First-principles data

When the reaction GeH4(g) → GeH3* + H* (dissociative adsorption) at the two atoms of one dimer (bare Si and bare Si) on clean Si(001)-2×1 with a single Sn atom immediately beneath the site (lateral cell area of 2.36 nm²) is calculated with r2SCAN+rVV10 (remark: not checked against measurements), the reactant adsorption energy (negative if bound) is -0.42 eV and the reaction energy relative to the separated reactants is -2.39 eV.
We ran optB88-vdW//rev-vdW-DF2 on H2O* on O-precovered Ru(10-15), 13.3 O nm⁻² (lateral cell area: 1.35 nm²) (remark: the same calculation in rev-vdW-DF2 missed its lab check on clean surfaces; the layer rearranges into a higher form than its reference, and a lower one may exist; the search may have missed a lower arrangement of the layer) and found that its surface binding energy of the adsorbate, Eb (negative if bound) is -0.60 eV and its ΔΔE_ads vs. clean surface (positive = weaker binding) is 0.23 eV.
We ran r²SCAN on an O atom (bonded to 1 In, 1 Ga and 1 Zn; 3.72 Å from the defect) at an O vacancy holding two H (charge 0; as two H on metals; the missing O was bonded to 2 In, 1 Ga and 1 Zn; nearest metals Ga at 2.1 Å, In at 2.2 Å, Zn at 2.3 Å, In at 2.5 Å and Zn at 3.2 Å) in amorphous InGaZnO4 (remark: not checked against measurements; a learned potential made the glass; with the core hole its sign may differ) and found that its O 1s binding energy shift without final-state effects, relative to the O average in the defect-free film is -0.48 eV and its initial-state O 1s core-level shift (CLS) from the same atom's binding energy in the pristine structure is -0.03 eV.
When a defect pair of O replacing N and an interstitial H atom in aluminum nitride (AlN) (charge +1, spin 1/2, about Cs symmetry, nucleus: N with 4 Al at 1.89 to 1.91 Å and 1 H at 2.08 Å, 2.08 Å from the atom with the most spin, mean of 2 alike) is calculated with PBEsol on HSE06 geometries (remark: this charge is never the stable one), the ¹⁴N isotropic hyperfine coupling constant is 13.2 MHz, the b(¹⁴N) in A∥ = a + 2b is 4.46 MHz, the e²Qq/h (¹⁴N) is 0.44 MHz and the ∫(ρ↑ − ρ↓) dV over the atom's Voronoi cell is 0.085 electrons.
We ran HSE06 ΔSCF on r2SCAN+rVV10 geometries on an O atom (bonded to C and Ti; accepting an H bond from O; one of 3 alike) of intact adsorbed Ti(OMe)4 on am-Al2O3 with a surface OH concentration of 7.2 per nm² (areal coverage of 0.90 per square nanometer) (remark: its lab check passed, but had no case like this; one small patch, and a learned potential made the glass; the surface is metastable, as it has a lower form) and found that its O 1s binding energy (referenced to the vacuum level of the adsorbate-free surface, calibrated to one measured line) is 537.11 eV and its O 1s binding energy shift relative to the substrate peak is 1.12 eV.
When the reaction P=O + H2O → P(OH)-OH of one molecule with one P=O bond in amorphous Si28B6P4O75 (BPSG, 3 B : 2 P : 14 Si) (at one 1.45 Å bond picked as typical, with the attacked P bonded to O at 1.45, O at 1.56, O at 1.57 and O at 1.61 Å, and the double bond's O to 1 P, in the product) is calculated with r2SCAN+rVV10 (remark: the glass is a bond-switching model), the net atomic charge on the attacked P (Bader) is 3.75 e, the Bader charge on the O atom of the double bond is -1.39 e, the net atomic charge of the molecule's O from Bader analysis is -1.40 e and the Bader charge of the transferred hydrogen is 0.67 e.
When a Zn atom (bonded to 4 O; 2.60 Å from the defect) at an O vacancy holding two H (charge +2; as one H on metal and a hydroxyl; the missing O was bonded to 1 Ga and 3 Zn; nearest metals Ga at 1.7 Å, Zn at 2.0 Å, Zn at 2.1 Å, Zn at 2.4 Å and Ga at 3.3 Å) in amorphous 1:3:6 indium-gallium-zinc oxide is calculated with r²SCAN (remark: not checked against measurements; a learned potential made the glass; includes a lasting rearrangement of the glass; without the cell's charged background, about 0.2 eV higher per unit of positive charge; with the core hole its sign may differ), the Zn 1s binding energy shift without final-state effects, relative to the Zn average in the defect-free film is 0.07 eV and the initial-state Zn 1s core-level shift (CLS) from the same atom's binding energy in the pristine structure is 0.19 eV.
When RuO4 adsorbed on hydroxylated monoclinic HfO2(-111), with 2.3 terminal OH and 2.3 bridging OH per nm² (coverage 0.76 per nm², intact) is calculated with r2SCAN+rVV10, the net Bader charge of the adsorbate is -0.32 e and the vacuum level shift ΔE_vac due to adsorption is 0.21 eV.
When an interstitial C atom in low quartz (silica) (charge 0, C1 symmetry, local vibrational mode: the 2nd highest of 2, an asymmetric Si-C-Si stretch, in a phonon gap) is calculated with HSE06 at r2SCAN's lattice (remark: its lab check passed, but had no case like this), the harm. freq. is 1034 cm-1.
When the gas-phase dissociation Si(tBu)Cl2⁻ → SiCl2 + tBu⁻ is calculated with ωB97M-V//ωB97X-D3(BJ) (remark: not checked against measurements), the E_diss at 0 K is 4.04 eV.
When the recoil ejection of O from the surface of clean MgO(100) (topmost O, bonded to 5 Mg atoms of the slab, initial velocity along the outward normal, 1.41 nm² supercell, T = 0 K) is calculated with r²SCAN (remark: on a coarse k-mesh that may miss the band edges), the theoretical initial band gap of the slab (before the kick) is 4.14 eV.
We ran r2SCAN-D4//ωB97X-D3(BJ) on the gas-phase oxidative addition Rh(acac) + N2H4 → Rh(acac)(NH2)2 (acac: acetylacetonate) (remark: the same calculation in ωB97M-V missed its lab check on transition metals' reaction enthalpies; a ground state's spin is unsure) and found that its ΔrH(298 K) is -326.6 kJ mol⁻¹.
When As replacing B in cubic boron phosphide is calculated with HSE06, the free-to-bound emission linewidth at 300 K (hole capture in charge state +1) is 0.21 eV.
We ran r2SCAN+rVV10 on Lu-substituted m-phase HfO2 (P21/c) with a Lu cation fraction of 6.25% and a compensating O-vacancy fraction of 1.56% (in-plane lattice fixed to the polar phase's (001) plane at 0% biaxial strain, most stable orientation of this phase, one Hf30Lu2O63 special quasirandom structure) and found that its β angle is 98.7 °, its cell volume per cation is 34.25 Å³ and its mean in-plane stress (tensile positive) is -0.9 GPa.
When cubic SiC (3C, F-43m) doped with 4.5×10²⁰ cm⁻³ As (0.926% of the Si sites) (periodically repeated neutral dopants, lattice constants fixed at the undoped r2SCAN values, no SOC) is calculated with TASK on r2SCAN geometries (remark: not checked against measurements), the height of the Fermi level above the conduction band bottom in the undoped crystal with the same free-electron density and a uniform neutralising background is 0.325 eV.
We ran r²SCAN on Cl at the Σ7 [-111] symmetric tilt boundary with a (321) boundary plane in bcc Mo (Mo-site substitution, d = 1.6 Å from the GB plane, GB area per solute 0.93 nm²) (remark: this method missed its lab check) and found that its segregation energy ΔE_seg from a bulk Mo substitutional site (negative if bound) is -1.70 eV.
When an isolated slab with 8 metal-atom layers built from bulk P21/c ZrO2 in the (001) orientation (surface oxygen replaced by fluorine (2 F per O), 2 O exchanged per side per 27 Å²) is calculated with r2SCAN+rVV10 (remark: not checked against measurements), the surface stress component parallel to the 5.13 Å lattice vector (positive = tensile) is 0.13 N/m, the surface stress in the in-plane direction orthogonal to the 5.13 Å edge of the surface cell (positive values tensile) is -1.03 N/m and the absolute value of the shear surface stress τxy with x parallel to the 5.13 Å lattice vector is 1.35 N/m.
When Pb2Bi2Te5 (P-3m1) is calculated with r²SCAN (remark: without dispersion, so weakly bound layers or chains may lie too far apart), the unit-cell edge length a is 4.470 Å and the unit-cell edge length c is 19.050 Å. As measured, it has a = 4.46, c = 17.5 Å (hexagonal).
When the reactant complex of the gas-phase reaction MoOF4 + Si(OH)3(Si(OH)3) → MoO(Si(OH)3)F3 + SiF(OH)3 (singlet; second reactant: a molecular model of an oxygen vacancy, which is an Si-Si bond; surface modeled: silica) is calculated with ωB97X-D3(BJ), the d(Si–F) for the bond formed by the reaction is 3.30 Å and the Mayer bond order (MBO) of the Si–F bond created during the reaction is 0.00.
When the reaction N-H* + RuCp2 → N-Ru(C5H5)* + CpH (first ligand exchange) on β-phase Si3N4(0001) with surface group densities of 6.0 nm⁻² (NH2) and 6.0 nm⁻² (NH) (lateral cell area of 1.50 nm²) is calculated with transition-state theory on HSE06-D3(BJ)//r2SCAN+rVV10 (remark: r2SCAN+rVV10 missed its lab check on barriers; the products lie above the transition state), the base-10 logarithm of the rate constant (s⁻¹) at 100 °C, with the adsorbed state as the initial state is -24.0, the base-10 logarithm of the rate constant (s⁻¹) at 200 °C, with the adsorbed state as the initial state is -16.3, the base-10 logarithm of the rate constant (s⁻¹) at 300 °C, with the adsorbed state as the initial state is -11.2 and the base-10 logarithm of the rate constant (s⁻¹) at 400 °C, with the adsorbed state as the initial state is -7.7.
We ran r2SCAN molecular dynamics on one impact of a neutral 8 eV He atom on uncovered W(100) substrate (incident along the normal, on a line that passes 1.21 Å from W at the top and 1.58 Å from W at the top, slab at 0 K) (remark: one trajectory, not a mean) and found that its end-of-run kinetic energy of the non-escaping atoms at t = 111 fs is 0.24 eV, its ΔE_pot at end of run (111 fs) is 0.64 eV and its energy lost to the surrounding solid (modeled as damping) by the end of the simulation at 111 fs is 0.07 eV.
When the reaction SiMe3(NMe2) → SiMe3* + NMe2* (SiMe3(NMe2) = (dimethylamino)trimethylsilane) on amorphous TiO2 with 4.1 OH per nm² (1.46 nm² cell, gas at 10 Pa) is calculated with transition-state theory on HSE06-D3(BJ)//r2SCAN+rVV10 (remark: r2SCAN+rVV10 missed its lab check on sticking probabilities; one patch of a glass that a learned potential made; with estimated vibrations), the lg(k/s⁻¹) for the reaction starting from the adsorbed state, 250 °C is 3.3.
When Zr replacing C in zinc-blende silicon carbide (defect charge +2, off-center Zr resembling an interstitial next to a vacancy, scattering by free carriers excluded, 1e20 defects per cm³) is calculated with PBEsol (partly with r2SCAN force constants) + T-matrix and Boltzmann transport (remark: the same calculation in r2SCAN missed its lab check on dopants that give free carriers; the defect's scattering is probably a little low; from a small supercell, whose images affect the defect strongly), the mean inverse phonon lifetime at 2 THz from defect-induced force-constant changes alone is 0.71 ns⁻¹, the mean inverse phonon lifetime at 3 THz from defect-induced force-constant changes alone is 4.7 ns⁻¹, the mean inverse phonon lifetime at 4 THz from defect-induced force-constant changes alone is 28 ns⁻¹, the mean inverse phonon lifetime at 6 THz from defect-induced force-constant changes alone is 200 ns⁻¹, the mean inverse phonon lifetime at 8 THz from defect-induced force-constant changes alone is 210 ns⁻¹ and the mean inverse phonon lifetime at 12 THz from defect-induced force-constant changes alone is 210 ns⁻¹.
We ran r²SCAN on Si on In's site next to a vacancy of In in zinc-blende InP (F-43m) (charge -2, Cs symmetry, local vibrational mode: the 2nd highest of 6 found about its light atoms) (remark: further local modes may be missing) and found that its isotopic shift Δν in the harmonic approximation (³⁰Si relative to ²⁸Si at the Si atom of the defect) is -7.5 cm-1.